homogeneous gas-phase protolytic reaction between Rh(CH2CHCH2)3 and N2H4 producing Rh(CH2CHCH2)2(NH2NH) and CH3CHCH2 | transition-state theory with Eckart tunneling on PW6B95-D3(BJ)//ωB97X-D3(BJ) (remark: the same calculation in ωB97M-V missed its lab check on rates) | log₁₀ of the rate coefficient in cm³ molecule⁻¹ s⁻¹ at 100 °C in the high-pressure limit: -24.6 | log₁₀ of the rate coefficient in cm³ molecule⁻¹ s⁻¹ at 200 °C in the high-pressure limit: -22.7 | log₁₀ of the rate coefficient in cm³ molecule⁻¹ s⁻¹ at 300 °C in the high-pressure limit: -21.3 | log₁₀ of the rate coefficient in cm³ molecule⁻¹ s⁻¹ at 400 °C in the high-pressure limit: -20.3
the gas-phase ligand exchange Ru(acac)2(CO)2 + SiH2Cl2 → Ru(acac)Cl(CO)2 + SiH2ClOC(CH3)(CHC(CH3)(O)), acac: acetylacetonate | transition-state theory with Eckart tunneling on PW6B95-D3(BJ)//ωB97X-D3(BJ) (ωB97X-V for some structures) (remark: not checked against measurements) | log₁₀ of the rate coefficient in cm³ molecule⁻¹ s⁻¹ at 100 °C in the high-pressure limit: -26.5 | log₁₀ of the rate coefficient in cm³ molecule⁻¹ s⁻¹ at 200 °C in the high-pressure limit: -24.2 | log₁₀ of the rate coefficient in cm³ molecule⁻¹ s⁻¹ at 300 °C in the high-pressure limit: -22.7 | log₁₀ of the rate coefficient in cm³ molecule⁻¹ s⁻¹ at 400 °C in the high-pressure limit: -21.5
the gas-phase ligand exchange TiCl4 + Al(C2H5)3 → Ti(C2H5)Cl3 + Al(C2H5)2Cl | transition-state theory with Eckart tunneling on ωB97M-V//ωB97X-D3(BJ) (remark: not checked against measurements; overstated, as the saddle lies below the reactants) | log₁₀ of the rate coefficient in cm³ molecule⁻¹ s⁻¹ at 100 °C in the high-pressure limit: -13.3 | log₁₀ of the rate coefficient in cm³ molecule⁻¹ s⁻¹ at 200 °C in the high-pressure limit: -13.7 | log₁₀ of the rate coefficient in cm³ molecule⁻¹ s⁻¹ at 300 °C in the high-pressure limit: -14.0 | log₁₀ of the rate coefficient in cm³ molecule⁻¹ s⁻¹ at 400 °C in the high-pressure limit: -14.1
gas-phase abstraction Ir(MeCp)(cod) + OH → Ir(cyclo[CH2CH2CHCHCH2CHCHCH])(MeCp) + H2O, cod: 1,5-cyclooctadiene | transition-state theory with Eckart tunneling on r2SCAN-D4//ωB97X-D3(BJ) (remark: not checked against measurements; overstated, as the saddle lies below the reactants) | log₁₀ of the rate coefficient in cm³ molecule⁻¹ s⁻¹ at 100 °C in the high-pressure limit: -9.3 | log₁₀ of the rate coefficient in cm³ molecule⁻¹ s⁻¹ at 200 °C in the high-pressure limit: -9.3 | log₁₀ of the rate coefficient in cm³ molecule⁻¹ s⁻¹ at 300 °C in the high-pressure limit: -9.7 | log₁₀ of the rate coefficient in cm³ molecule⁻¹ s⁻¹ at 400 °C in the high-pressure limit: -10.1
gas-phase reaction Hf(N(CH3)2)4 + cyclo[NHSiH2NHSiH2] → Hf(cyclo[NSiH2NHSiH2])(N(CH3)2)3 + HN(CH3)2, second reactant: a molecular model of a silazane ring of two Si; surface modeled: silicon nitride | transition-state theory with Eckart tunneling on PW6B95-D3(BJ)//ωB97X-D3(BJ) (remark: not checked against measurements; a structure keeps a stray imaginary mode; overstated, as the saddle lies below the reactants) | log₁₀ of the rate coefficient in cm³ molecule⁻¹ s⁻¹ at 100 °C in the high-pressure limit: -15.6 | log₁₀ of the rate coefficient in cm³ molecule⁻¹ s⁻¹ at 200 °C in the high-pressure limit: -15.6 | log₁₀ of the rate coefficient in cm³ molecule⁻¹ s⁻¹ at 300 °C in the high-pressure limit: -15.5 | log₁₀ of the rate coefficient in cm³ molecule⁻¹ s⁻¹ at 400 °C in the high-pressure limit: -15.5
gas-phase reaction Ru(dmbd)(CO)2 + Si(NH2)(OSiH3)3 → RuH(NHSi(OSiH3)3)(dmbd)(CO)2, second reactant: a molecular model of an amino group on oxide; surface modeled: silicon oxynitride; dmbd: 2,3-dimethylbutadiene | transition-state theory with Eckart tunneling on ωB97M-V//ωB97X-D3(BJ) (remark: not checked against measurements) | log₁₀ of the rate coefficient in cm³ molecule⁻¹ s⁻¹ at 100 °C in the high-pressure limit: -25.2 | log₁₀ of the rate coefficient in cm³ molecule⁻¹ s⁻¹ at 200 °C in the high-pressure limit: -23.7 | log₁₀ of the rate coefficient in cm³ molecule⁻¹ s⁻¹ at 300 °C in the high-pressure limit: -22.7 | log₁₀ of the rate coefficient in cm³ molecule⁻¹ s⁻¹ at 400 °C in the high-pressure limit: -22.0
the gas-phase protolysis RhCp(CO)2 + N2H4 → Rh(NH2NH)(CO)2 + CpH | transition-state theory with Eckart tunneling on r2SCAN-D4//ωB97X-D3(BJ) (remark: the same calculation in ωB97M-V missed its lab check on rates) | log₁₀ of the rate coefficient in cm³ molecule⁻¹ s⁻¹ at 100 °C in the high-pressure limit: -28.4 | log₁₀ of the rate coefficient in cm³ molecule⁻¹ s⁻¹ at 200 °C in the high-pressure limit: -25.5 | log₁₀ of the rate coefficient in cm³ molecule⁻¹ s⁻¹ at 300 °C in the high-pressure limit: -23.6 | log₁₀ of the rate coefficient in cm³ molecule⁻¹ s⁻¹ at 400 °C in the high-pressure limit: -22.2
the gas-phase oxidative addition NbCp(CO)3 + Si2H6 → Nb(SiH3)2Cp(CO)3 | transition-state theory with Eckart tunneling on PBE0-D3(BJ)//ωB97X-D3(BJ) (remark: the same calculation in ωB97M-V missed its lab check on rates; overstated, as the saddle lies below the reactants; may be far slower at low pressure) | log₁₀ of the rate coefficient in cm³ molecule⁻¹ s⁻¹ at 100 °C in the high-pressure limit: -11.3 | log₁₀ of the rate coefficient in cm³ molecule⁻¹ s⁻¹ at 200 °C in the high-pressure limit: -12.1 | log₁₀ of the rate coefficient in cm³ molecule⁻¹ s⁻¹ at 300 °C in the high-pressure limit: -12.6 | log₁₀ of the rate coefficient in cm³ molecule⁻¹ s⁻¹ at 400 °C in the high-pressure limit: -13.0
gas-phase ligand-exchange reaction RhCl3 + Zn(C2H5)2 → Rh(C2H5)Cl2 + Zn(C2H5)Cl | transition-state theory with Eckart tunneling on ωB97M-V//ωB97X-D3(BJ) (remark: not checked against measurements; a ground state's spin is unsure; overstated, as the saddle lies below the reactants; the pair may be trapped as a complex) | log₁₀ of the rate coefficient in cm³ molecule⁻¹ s⁻¹ at 100 °C in the high-pressure limit: -10.6 | log₁₀ of the rate coefficient in cm³ molecule⁻¹ s⁻¹ at 200 °C in the high-pressure limit: -11.4 | log₁₀ of the rate coefficient in cm³ molecule⁻¹ s⁻¹ at 300 °C in the high-pressure limit: -12.0 | log₁₀ of the rate coefficient in cm³ molecule⁻¹ s⁻¹ at 400 °C in the high-pressure limit: -12.4
gas-phase ligand-exchange reaction SiCl4 + Al(C2H5)3 → SiCl3CH2CH3 + Al(C2H5)2Cl | transition-state theory with Eckart tunneling on ωB97M-V//ωB97X-D3(BJ) (remark: not checked against measurements) | log₁₀ of the rate coefficient in cm³ molecule⁻¹ s⁻¹ at 100 °C in the high-pressure limit: -26.3 | log₁₀ of the rate coefficient in cm³ molecule⁻¹ s⁻¹ at 200 °C in the high-pressure limit: -24.1 | log₁₀ of the rate coefficient in cm³ molecule⁻¹ s⁻¹ at 300 °C in the high-pressure limit: -22.6 | log₁₀ of the rate coefficient in cm³ molecule⁻¹ s⁻¹ at 400 °C in the high-pressure limit: -21.5
gas-phase reaction MoOCl4 + cyclo[OSiH2OSiH2] → MoO(OSiH2OSiH2Cl)Cl3, second reactant: a molecular model of a siloxane ring of two Si; surface modeled: silica | transition-state theory with Eckart tunneling on PBE0-D3(BJ)//ωB97X-D3(BJ) (remark: not checked against measurements; overstated, as the saddle lies below the reactants) | log₁₀ of the rate coefficient in cm³ molecule⁻¹ s⁻¹ at 100 °C in the high-pressure limit: -11.2 | log₁₀ of the rate coefficient in cm³ molecule⁻¹ s⁻¹ at 200 °C in the high-pressure limit: -11.9 | log₁₀ of the rate coefficient in cm³ molecule⁻¹ s⁻¹ at 300 °C in the high-pressure limit: -12.3 | log₁₀ of the rate coefficient in cm³ molecule⁻¹ s⁻¹ at 400 °C in the high-pressure limit: -12.6
gas-phase abstraction Co(tmeda)Cl2 + H → Co(CH3N(CH2)CH2CH2N(CH3)CH3)Cl2 + H2, tmeda: tetramethylethylenediamine | transition-state theory with Eckart tunneling on PW6B95-D3(BJ)//ωB97X-D3(BJ) (remark: not checked against measurements; spin-contaminated) | log₁₀ of the rate coefficient in cm³ molecule⁻¹ s⁻¹ at 100 °C in the high-pressure limit: -18.4 | log₁₀ of the rate coefficient in cm³ molecule⁻¹ s⁻¹ at 200 °C in the high-pressure limit: -17.1 | log₁₀ of the rate coefficient in cm³ molecule⁻¹ s⁻¹ at 300 °C in the high-pressure limit: -16.3 | log₁₀ of the rate coefficient in cm³ molecule⁻¹ s⁻¹ at 400 °C in the high-pressure limit: -15.6
gas-phase ligand exchange Mo(CH2CHCH2)Cp(CO)2 + Si2H6 → MoHCp(CO)2 + CH2CHCH2SiH2SiH3 | transition-state theory with Eckart tunneling on ωB97M-V//ωB97X-D3(BJ) (remark: not checked against measurements) | log₁₀ of the rate coefficient in cm³ molecule⁻¹ s⁻¹ at 100 °C in the high-pressure limit: -37.9 | log₁₀ of the rate coefficient in cm³ molecule⁻¹ s⁻¹ at 200 °C in the high-pressure limit: -33.1 | log₁₀ of the rate coefficient in cm³ molecule⁻¹ s⁻¹ at 300 °C in the high-pressure limit: -29.9 | log₁₀ of the rate coefficient in cm³ molecule⁻¹ s⁻¹ at 400 °C in the high-pressure limit: -27.7
insertion reaction SiH4 + SiH2 → Si2H6 in the gas phase | transition-state theory with Eckart tunneling on r2SCAN-D4//ωB97X-D3(BJ) (remark: the same calculation in ωB97M-V missed its lab check on rates; part of the path wasn't followed, so the barrier may be higher; overstated, as the saddle lies below the reactants; may be far slower at low pressure) | log₁₀ of the rate coefficient in cm³ molecule⁻¹ s⁻¹ at 100 °C in the high-pressure limit: -9.3 | log₁₀ of the rate coefficient in cm³ molecule⁻¹ s⁻¹ at 200 °C in the high-pressure limit: -9.2 | log₁₀ of the rate coefficient in cm³ molecule⁻¹ s⁻¹ at 300 °C in the high-pressure limit: -9.2 | log₁₀ of the rate coefficient in cm³ molecule⁻¹ s⁻¹ at 400 °C in the high-pressure limit: -9.2
gas-phase reaction Si(CH3)2(N(CH3)2)2 + SiF(OH)(OSiH3)2 → Si(CH3)2(N(CH3)2)(OSiF(OSiH3)2) + HN(CH3)2, second reactant: a molecular model of a silanol beside a fluoride; surface modeled: silica | transition-state theory with Eckart tunneling on PBE0-D3(BJ)//ωB97X-D3(BJ) (remark: not checked against measurements; part of the path wasn't followed, so the barrier may be higher) | log₁₀ of the rate coefficient in cm³ molecule⁻¹ s⁻¹ at 100 °C in the high-pressure limit: -21.7 | log₁₀ of the rate coefficient in cm³ molecule⁻¹ s⁻¹ at 200 °C in the high-pressure limit: -21.0 | log₁₀ of the rate coefficient in cm³ molecule⁻¹ s⁻¹ at 300 °C in the high-pressure limit: -20.5 | log₁₀ of the rate coefficient in cm³ molecule⁻¹ s⁻¹ at 400 °C in the high-pressure limit: -20.1
oxidative addition reaction RhH(CO)3 + HCl → RhH2Cl(CO)3 in the gas phase | transition-state theory with Eckart tunneling on PW6B95-D3(BJ)//ωB97X-D3(BJ) (remark: the same calculation in ωB97M-V missed its lab check on rates; may be far slower at low pressure) | log₁₀ of the rate coefficient in cm³ molecule⁻¹ s⁻¹ at 100 °C in the high-pressure limit: -20.9 | log₁₀ of the rate coefficient in cm³ molecule⁻¹ s⁻¹ at 200 °C in the high-pressure limit: -19.2 | log₁₀ of the rate coefficient in cm³ molecule⁻¹ s⁻¹ at 300 °C in the high-pressure limit: -18.1 | log₁₀ of the rate coefficient in cm³ molecule⁻¹ s⁻¹ at 400 °C in the high-pressure limit: -17.3
ligand-exchange channel of the gas-phase HfCl4 + SiH3N(CH3)2 reaction leading to Hf(N(CH3)2)Cl3 + SiH3Cl | transition-state theory with Eckart tunneling on PW6B95-D3(BJ)//ωB97X-D3(BJ) (remark: not checked against measurements) | log₁₀ of the rate coefficient in cm³ molecule⁻¹ s⁻¹ at 100 °C in the high-pressure limit: -18.8 | log₁₀ of the rate coefficient in cm³ molecule⁻¹ s⁻¹ at 200 °C in the high-pressure limit: -18.0 | log₁₀ of the rate coefficient in cm³ molecule⁻¹ s⁻¹ at 300 °C in the high-pressure limit: -17.5 | log₁₀ of the rate coefficient in cm³ molecule⁻¹ s⁻¹ at 400 °C in the high-pressure limit: -17.1
the gas-phase protolysis WCl6 + N2H4 → W(NH2NH)Cl5 + HCl | transition-state theory with Eckart tunneling on PW6B95-D3(BJ)//ωB97X-D3(BJ) (remark: the same calculation in ωB97M-V missed its lab check on rates) | log₁₀ of the rate coefficient in cm³ molecule⁻¹ s⁻¹ at 100 °C in the high-pressure limit: -21.0 | log₁₀ of the rate coefficient in cm³ molecule⁻¹ s⁻¹ at 200 °C in the high-pressure limit: -19.5 | log₁₀ of the rate coefficient in cm³ molecule⁻¹ s⁻¹ at 300 °C in the high-pressure limit: -18.4 | log₁₀ of the rate coefficient in cm³ molecule⁻¹ s⁻¹ at 400 °C in the high-pressure limit: -17.7
gas-phase reaction CH3CH2OH + cyclo[OSiH2OSiH2] → CH3CH2OSiH2OSiH2OH, second reactant: a molecular model of a siloxane ring of two Si; surface modeled: silica | transition-state theory with Eckart tunneling on CCSD(T)//ωB97X-D3(BJ) (remark: not checked against measurements) | log₁₀ of the rate coefficient in cm³ molecule⁻¹ s⁻¹ at 100 °C in the high-pressure limit: -18.3 | log₁₀ of the rate coefficient in cm³ molecule⁻¹ s⁻¹ at 200 °C in the high-pressure limit: -17.5 | log₁₀ of the rate coefficient in cm³ molecule⁻¹ s⁻¹ at 300 °C in the high-pressure limit: -17.0 | log₁₀ of the rate coefficient in cm³ molecule⁻¹ s⁻¹ at 400 °C in the high-pressure limit: -16.6
the gas-phase abstraction Ir(MeCp)(cod) + H → Ir(cyclo[C(CH2)CHCHCHCH])(cod) + H2, cod: 1,5-cyclooctadiene | transition-state theory with Eckart tunneling on r2SCAN-D4//ωB97X-D3(BJ) (remark: not checked against measurements) | log₁₀ of the rate coefficient in cm³ molecule⁻¹ s⁻¹ at 100 °C in the high-pressure limit: -11.2 | log₁₀ of the rate coefficient in cm³ molecule⁻¹ s⁻¹ at 200 °C in the high-pressure limit: -11.1 | log₁₀ of the rate coefficient in cm³ molecule⁻¹ s⁻¹ at 300 °C in the high-pressure limit: -11.1 | log₁₀ of the rate coefficient in cm³ molecule⁻¹ s⁻¹ at 400 °C in the high-pressure limit: -11.0
the gas-phase reaction HfCpCl3 + cyclo[CH2SiH2CH2SiH2] → Hf(CH2SiH2CH2SiH2(cyclo[CHCHCHCHCH]))Cl3, second reactant: a molecular model of a carbosilane ring of two Si; surface modeled: a low-k organosilicate | transition-state theory with Eckart tunneling on PBE0-D3(BJ)//ωB97X-D3(BJ) (remark: not checked against measurements; another of the model's groups binds in the highest saddle, which may lie too low) | log₁₀ of the rate coefficient in cm³ molecule⁻¹ s⁻¹ at 100 °C in the high-pressure limit: -43.9 | log₁₀ of the rate coefficient in cm³ molecule⁻¹ s⁻¹ at 200 °C in the high-pressure limit: -38.0 | log₁₀ of the rate coefficient in cm³ molecule⁻¹ s⁻¹ at 300 °C in the high-pressure limit: -34.2 | log₁₀ of the rate coefficient in cm³ molecule⁻¹ s⁻¹ at 400 °C in the high-pressure limit: -31.4
gas-phase silylation MoH2Cp2 + SiH4 → MoH2(SiH3)Cp + CpH | transition-state theory with Eckart tunneling on r2SCAN-D4//ωB97X-D3(BJ) (remark: not checked against measurements; part of the path wasn't followed, so the barrier may be higher; needs a change of spin, so may be far slower) | log10 of the HPL rate coefficient (cm³ molecule⁻¹ s⁻¹) on the singlet PES at 100 °C: -40.7 | log10 of the HPL rate coefficient (cm³ molecule⁻¹ s⁻¹) on the singlet PES at 200 °C: -33.2 | log10 of the HPL rate coefficient (cm³ molecule⁻¹ s⁻¹) on the singlet PES at 300 °C: -28.4 | log10 of the HPL rate coefficient (cm³ molecule⁻¹ s⁻¹) on the singlet PES at 400 °C: -25.2
gas-phase ligand exchange Cu(Me-amd) + Al(CH3)3 → Cu(CH3) + Al(Me-amd)(CH3)2, Me-amd: N,N'-dimethylacetamidinate | transition-state theory with Eckart tunneling on PW6B95-D3(BJ)//ωB97X-D3(BJ) (remark: not checked against measurements; in ωB97M-V at 300 °C it's limited by collisions, so only an upper bound; overstated, as the saddle lies below the reactants) | log₁₀ of the rate coefficient in cm³ molecule⁻¹ s⁻¹ at 100 °C in the high-pressure limit: -9.5 | log₁₀ of the rate coefficient in cm³ molecule⁻¹ s⁻¹ at 200 °C in the high-pressure limit: -9.4 | log₁₀ of the rate coefficient in cm³ molecule⁻¹ s⁻¹ at 300 °C in the high-pressure limit: -9.4 | log₁₀ of the rate coefficient in cm³ molecule⁻¹ s⁻¹ at 400 °C in the high-pressure limit: -9.4
gas-phase reaction MoO2Br2 + cyclo[NHSiH2NHSiH2] → MoO2(NHSiH2NHSiH2Br)Br, second reactant: a molecular model of a silazane ring of two Si; surface modeled: silicon nitride | transition-state theory with Eckart tunneling on PBE0-D3(BJ)//ωB97X-D3(BJ) (remark: not checked against measurements; a structure keeps a stray imaginary mode; overstated, as the saddle lies below the reactants) | log₁₀ of the rate coefficient in cm³ molecule⁻¹ s⁻¹ at 100 °C in the high-pressure limit: -14.6 | log₁₀ of the rate coefficient in cm³ molecule⁻¹ s⁻¹ at 200 °C in the high-pressure limit: -14.9 | log₁₀ of the rate coefficient in cm³ molecule⁻¹ s⁻¹ at 300 °C in the high-pressure limit: -15.0 | log₁₀ of the rate coefficient in cm³ molecule⁻¹ s⁻¹ at 400 °C in the high-pressure limit: -15.1
gas-phase protolysis Cu(acac)2 + HCl → Cu(acac)Cl + Hacac, Hacac: acetylacetone (enol), acac: acetylacetonate | transition-state theory with Eckart tunneling on r2SCAN-D4//ωB97X-D3(BJ) (remark: the same calculation in ωB97M-V missed its lab check on rates) | log₁₀ of the rate coefficient in cm³ molecule⁻¹ s⁻¹ at 100 °C in the high-pressure limit: -17.0 | log₁₀ of the rate coefficient in cm³ molecule⁻¹ s⁻¹ at 200 °C in the high-pressure limit: -16.1 | log₁₀ of the rate coefficient in cm³ molecule⁻¹ s⁻¹ at 300 °C in the high-pressure limit: -15.5 | log₁₀ of the rate coefficient in cm³ molecule⁻¹ s⁻¹ at 400 °C in the high-pressure limit: -15.1
gas-phase ligand-exchange reaction WCl6 + Zn(C2H5)2 → W(C2H5)Cl5 + Zn(C2H5)Cl | transition-state theory with Eckart tunneling on PW6B95-D3(BJ)//ωB97X-D3(BJ) (ωB97X-V for some structures) (remark: not checked against measurements) | log₁₀ of the rate coefficient in cm³ molecule⁻¹ s⁻¹ at 100 °C in the high-pressure limit: -21.6 | log₁₀ of the rate coefficient in cm³ molecule⁻¹ s⁻¹ at 200 °C in the high-pressure limit: -20.2 | log₁₀ of the rate coefficient in cm³ molecule⁻¹ s⁻¹ at 300 °C in the high-pressure limit: -19.2 | log₁₀ of the rate coefficient in cm³ molecule⁻¹ s⁻¹ at 400 °C in the high-pressure limit: -18.5
the gas-phase reaction Hf(CH3)2Cp2 + Si(OH)(CH3)(OSiH3)2 → Hf(OSi(CH3)(OSiH3)2)(CH3)Cp2 + CH4, second reactant: a molecular model of a silanol beside a methyl; surface modeled: a low-k organosilicate | transition-state theory with Eckart tunneling on PW6B95-D3(BJ)//ωB97X-D3(BJ) (remark: not checked against measurements; overstated, as the saddle lies below the reactants) | log₁₀ of the rate coefficient in cm³ molecule⁻¹ s⁻¹ at 100 °C in the high-pressure limit: -17.8 | log₁₀ of the rate coefficient in cm³ molecule⁻¹ s⁻¹ at 200 °C in the high-pressure limit: -18.0 | log₁₀ of the rate coefficient in cm³ molecule⁻¹ s⁻¹ at 300 °C in the high-pressure limit: -18.0 | log₁₀ of the rate coefficient in cm³ molecule⁻¹ s⁻¹ at 400 °C in the high-pressure limit: -18.0
gas-phase ligand-exchange reaction RuCl2(CO)3 + AlH3 → RuHCl(CO)3 + AlH2Cl | transition-state theory with Eckart tunneling on CCSD(T)//ωB97X-D3(BJ) (remark: not checked against measurements; in ωB97M-V at 300 °C it's limited by collisions, so only an upper bound; overstated, as the saddle lies below the reactants; the pair may be trapped as a complex; its basis overbinds saddles with such heavy atoms, so the barrier is probably too low) | log₁₀ of the rate coefficient in cm³ molecule⁻¹ s⁻¹ at 100 °C in the high-pressure limit: -9.4 | log₁₀ of the rate coefficient in cm³ molecule⁻¹ s⁻¹ at 200 °C in the high-pressure limit: -9.3 | log₁₀ of the rate coefficient in cm³ molecule⁻¹ s⁻¹ at 300 °C in the high-pressure limit: -9.3 | log₁₀ of the rate coefficient in cm³ molecule⁻¹ s⁻¹ at 400 °C in the high-pressure limit: -9.2
the gas-phase silylation NbF5 + Si2Cl6 → Nb(SiCl3)F4 + SiCl3F | transition-state theory with Eckart tunneling on ωB97M-V//ωB97X-D3(BJ) (remark: not checked against measurements) | log₁₀ of the rate coefficient in cm³ molecule⁻¹ s⁻¹ at 100 °C in the high-pressure limit: -32.8 | log₁₀ of the rate coefficient in cm³ molecule⁻¹ s⁻¹ at 200 °C in the high-pressure limit: -29.1 | log₁₀ of the rate coefficient in cm³ molecule⁻¹ s⁻¹ at 300 °C in the high-pressure limit: -26.7 | log₁₀ of the rate coefficient in cm³ molecule⁻¹ s⁻¹ at 400 °C in the high-pressure limit: -24.9
gas-phase formation of Ir(SiH3)Cl2 and HCl from IrCl3 and SiH4 by silylation | transition-state theory with Eckart tunneling on ωB97M-V//ωB97X-D3(BJ) (remark: not checked against measurements; in ωB97M-V at 300 °C it's limited by collisions, so only an upper bound; overstated, as the saddle lies below the reactants; strong spin-orbit coupling is left out) | log₁₀ of the rate coefficient in cm³ molecule⁻¹ s⁻¹ at 100 °C in the high-pressure limit: -9.4 | log₁₀ of the rate coefficient in cm³ molecule⁻¹ s⁻¹ at 200 °C in the high-pressure limit: -9.4 | log₁₀ of the rate coefficient in cm³ molecule⁻¹ s⁻¹ at 300 °C in the high-pressure limit: -9.5 | log₁₀ of the rate coefficient in cm³ molecule⁻¹ s⁻¹ at 400 °C in the high-pressure limit: -9.7
gas-phase ligand exchange between SiCl(CH3)3 and SiH3N(CH3)2 to give Si(CH3)3(N(CH3)2) and SiH3Cl | transition-state theory with Eckart tunneling on ωB97M-V//ωB97X-D3(BJ) (remark: not checked against measurements) | log₁₀ of the rate coefficient in cm³ molecule⁻¹ s⁻¹ at 100 °C in the high-pressure limit: -32.6 | log₁₀ of the rate coefficient in cm³ molecule⁻¹ s⁻¹ at 200 °C in the high-pressure limit: -29.2 | log₁₀ of the rate coefficient in cm³ molecule⁻¹ s⁻¹ at 300 °C in the high-pressure limit: -27.0 | log₁₀ of the rate coefficient in cm³ molecule⁻¹ s⁻¹ at 400 °C in the high-pressure limit: -25.4
gas-phase ligand-exchange reaction MoO2Cl2 + AlH3 → MoH(O)2Cl + AlH2Cl | transition-state theory with Eckart tunneling on r2SCAN-D4//ωB97X-D3(BJ) (remark: not checked against measurements; in ωB97M-V at 300 °C it's limited by collisions, so only an upper bound; overstated, as the saddle lies below the reactants) | log₁₀ of the rate coefficient in cm³ molecule⁻¹ s⁻¹ at 100 °C in the high-pressure limit: -9.4 | log₁₀ of the rate coefficient in cm³ molecule⁻¹ s⁻¹ at 200 °C in the high-pressure limit: -9.4 | log₁₀ of the rate coefficient in cm³ molecule⁻¹ s⁻¹ at 300 °C in the high-pressure limit: -9.5 | log₁₀ of the rate coefficient in cm³ molecule⁻¹ s⁻¹ at 400 °C in the high-pressure limit: -9.9